Task: estimate the r2SCAN meta-GGA result for Nb$_{2}$Fe$_{2}$BiSb (Pm).
Answer: average Bader charge of Nb 1.04 e, average Bader charge of Fe -0.66 e, average Bader charge of Bi -0.37 e and average Bader charge of Sb -0.39 e

Q: What does r2SCAN+rVV10 give for La$_{3}$AsS$_{2}$ (Immm)?
A: The average Bader charge of La is 1.61 e, the average Bader charge of As is -1.80 e and the average Bader charge of S is -1.52 e.

Q: What does r2SCAN+rVV10 give for Cs5NpSe6 (C2/m)?
A: The average Bader charge of Cs is 0.78 e, the average Bader charge of Np is 1.86 e and the average Bader charge of Se is -0.96 e.

Q: What does r2SCAN meta-GGA give for YSc$_{2}$InC (P4/mmm)?
A: The average Bader charge of Y is 1.62 e, the average Bader charge of Sc is 1.54 e, the average Bader charge of In is -2.30 e and the average Bader charge of C is -2.39 e.